First-principles data

We ran r²SCAN on an Er dopant on a B site in Al7BN8 in Cm (an ordered alloy) and found that its number of unpaired spins in the +1 charge state (4f electrons not counted) is 1 and its number of unpaired spins in the 0 charge state (4f electrons not counted) is 0.0.

We ran r²SCAN on substitutional gadolinium on the magnesium site (Gd_Mg) in magnesium aluminium oxide spinel and found that its number of unpaired spins in the +1 charge state (4f electrons not counted) is 0.0 and its number of unpaired spins in the 0 charge state (4f electrons not counted) is 1.